When Fe3Sb2 in R-3m is calculated with r2SCAN+rVV10, the volume is 17 Å³ per atom.
We ran r2SCAN meta-GGA on GaFe4Sb3 in P63/mmc and found that its density is 7.67 g/cm³, its energy above competing phases is 185 meV/atom, its cohesive energy is 3.52 eV/atom and its states at Fermi level is 0.54 per eV per atom.
We ran r2SCAN+DMFT at 600 K with a fixed double counting, paramagnetic on Co4Ni4Pd in I4/mmm and found that its paramagnet's gap by DMFT is 0.0 eV, its largest instantaneous local moment along one axis by DMFT is 1.60 μB and its paramagnet's largest lasting local moment along one axis by DMFT is 0.74 μB.
We ran r2SCAN meta-GGA on FeMn2S3 in I-4m2 and found that its formation energy is -0.9 eV per atom.
We ran r2SCAN+rVV10 on RuO7N2 in P4bm and found that its largest atomic moment is 0.46 μB and its lead of parallel spins over the best other order is -52 meV per magnetic atom.
We ran r2SCAN+DMFT at 600 K with a fixed double counting, paramagnetic on Rh5Ba2B4 in Fmmm and found that its paramagnet's gap by DMFT is 0.0 eV, its mass enhancement by DMFT is 1.05, its electronic heat capacity coefficient γ by DMFT, per formula unit is 10.3 mJ/(mol K²), its largest instantaneous local moment along one axis by DMFT is 1.19 μB and its paramagnet's largest lasting local moment along one axis by DMFT is 0.05 μB.
When zinc pyrovanadate in P-1 is calculated with r2SCAN meta-GGA, the density is 4.44 g/cm³ and the cohesive energy is 5.12 eV/atom.
We ran DD-r2SCANH with spin-orbit coupling on Sn3Pb5TiRb2Cs10S4 in P1 and found that its excess of the least direct gap over the band gap by DD-r2SCANH is 0.12 eV.
When AuLi2SiO4 in C2/c is calculated with r2SCAN meta-GGA, the largest atomic moment is 0.44 μB, the magnetisation is 0.00 T and the lead of parallel spins over the best other order is -62 meV per magnetic atom.
When W3Ni2Cl14 in P-1 is calculated with r2SCAN+U+rVV10, the shear modulus is 7 GPa and the Young's modulus is 18 GPa.
We ran r2SCAN meta-GGA on AgNiSr in P21/m and found that its density is 5.72 g/cm³, its energy above competing phases is 53 meV/atom, its cohesive energy is 3.25 eV/atom and its states at Fermi level is 0.65 per eV per atom.
We ran r2SCAN+U on TiNi2BaO6 in P1 and found that its volume is 12 Å³ per atom.